DFT results

## [1-100] symmetric tilt grain boundary with (11-21) boundary plane in hcp Ti, pulled along its normal at 0 K with the lateral lattice held, 36-site bicrystal 5.1 Å across at its narrowest with boundaries 13 Å apart, 520 eV cutoff
PBEsol results
remark: not checked against measurements; a lower structure of the boundary may exist; the cell's two boundaries interact; a rearranged structure's, as it gave way in part first, so it may depend much on the loading steps; usually a few % past an instability
peak normal stress σ<sub>max</sub> in an ab initio tensile test: 18.9 GPa

## trigonal Ni<sub>2</sub>Al<sub>3</sub> (No. 164), D513 structure, in tension along [0001], other stresses relaxed
RPBE results
remark: the same calculation in r2SCAN missed its lab check
ideal tensile strength (first maximum of the true stress): 20.2 GPa